DFT results

Task: estimate the DFT (PBEsol) result for YIrC₂ (Amm2).
Answer: V/N 13 Å³ per atom

Task: estimate the r2SCAN+rVV10 result for Zr2Zn (I4/mmm).
Answer: V/N 20 Å³ per atom

Task: estimate the hybrid DFT (HSE06) result for Ga8P6Se2S (C2221).
Answer: V/N 22 Å³ per atom

Task: estimate the r2SCAN+rVV10 result for SiH₂ (Pnma).
Answer: V/N 13 Å³ per atom

Q: What does r2SCAN+rVV10 give for HgIF (P-6m2)?
A: The V/N is 27 Å³ per atom.

Q: What does DFT (PBEsol) give for ScCo₂Be₃ (P6/mmm)?
A: The V/N is 11 Å³ per atom.

Q: What does r2SCAN+rVV10 give for RbMo3O9 (P6/mmm)?
A: The V/N is 14 Å³ per atom.

Q: What does r2SCAN+rVV10 give for Sr₂PtGaGe₂ (P-6m2)?
A: The V/N is 24 Å³ per atom.